Calculated properties

A film with its surfaces parallel to the (100) planes of CdK2SiTe4 (~13 Å thick, indexed on the ordered crystal's axes, outermost Te replaced by Se) was studied in GGA-PBEsol, where its mean distance to the nearest neighbour equals 2.749 Å, its height between the outermost atoms equals 10.85 Å and its distance from a replaced site to the nearest atom of the rest of the film equals 2.302 Å.
Within HSE06 hybrid DFT, Ti4AuIn3 [P4/mmm] is found to have a computed band gap of 0.00 eV.
Within GGA-PBEsol, N incorporated on the O sublattice (N_O) (next to 1 Co, 1 Cu and 2 Ni) in orthorhombic NiCoCuO4 [Imma] (1/16 substitution) is found to have a net spin moment of the cell of 0.997 μB and a largest spin moment on one atom of 0.201 μB.
Within GGA-PBEsol, a (110)-oriented cubic AuPdLaCa surface [F-43m] (7.6 Å slab) is found to have a density of states within about 0.2 eV of the Fermi level of 0.745 states/eV per atom.